Calculated properties

Within r2SCAN, orthorhombic FeBe₃ [Pmmn, no. 59] is found to have a site magnetic moment (max.) of 1.14 μ_B, a spontaneous magnetization of 0.00 T, an absolute spin polarisation at the Fermi level of 0.0 % and a magnetic energy difference ΔE = E_other − E_FM (lowest-energy other order) of -77 meV per magnetic atom. RaOs2O6 [P-1] was studied in r2SCAN, where its site magnetic moment (max.) equals 0.95 μ_B and its spontaneous magnetization equals 0.00 T. Sr5MnO7 [P4/mmm] was studied in r2SCAN, where its site magnetic moment (max.) equals 2.38 μ_B, its spontaneous magnetization equals 0.00 T and its magnetic energy difference ΔE = E_other − E_FM (lowest-energy other order) equals -93 meV per magnetic atom. Within PBE, orthorhombic CrAlGe [Fdd2, no. 43] is found to have a site magnetic moment (max.) of 1.04 μ_B, a spontaneous magnetization of 0.27 T, an absolute spin polarisation at the Fermi level of 34 % and a magnetic energy difference ΔE = E_other − E_FM (lowest-energy other order) of 33 meV per magnetic atom. When CrAlGe (TiSi2 type, Fddd) is measured, the saturation moment per atom is 0.137 μB (5 K, spontaneous moment). Within r2SCAN, cubic MnNiRuSb [F4̄3m, no. 216] is found to have a site magnetic moment (max.) of 3.86 μ_B, a spontaneous magnetization of 1.04 T, an absolute spin polarisation at the Fermi level of 50 % and a magnetic energy difference ΔE = E_other − E_FM (lowest-energy other order) of 6 meV per magnetic atom. monoclinic GdPtCu₂Zn₂ [Cm, no. 8] was studied in r²SCAN+rVV10, where its site magnetic moment (max.) equals 7.07 μ_B, its spontaneous magnetization equals 0.00 T, its absolute spin polarisation at the Fermi level equals 0.0 % and its magnetic energy difference ΔE = E_other − E_FM (lowest-energy other order) equals -13 meV per magnetic atom. Within r2SCAN, tetragonal V₄Al [I4/m, no. 87] is found to have a site magnetic moment (max.) of 1.77 μ_B, a spontaneous magnetization of 0.00 T, an absolute spin polarisation at the Fermi level of 0.0 % and a magnetic energy difference ΔE = E_other − E_FM (lowest-energy other order) of -142.3 meV per magnetic atom. Within PBE, double perovskite Ca₂CoWO₆ is found to have a site magnetic moment (max.) of 2.46 μ_B, a spontaneous magnetization of 0.00 T and a magnetic energy difference ΔE = E_other − E_FM (lowest-energy other order) of -22 meV per magnetic atom.